DFT-LDA predicts that BaSrTe2 [R3m] (remark: doubtful: it includes the strain energy of another functional's geometry) has a formation energy of -1.69 eV per atom.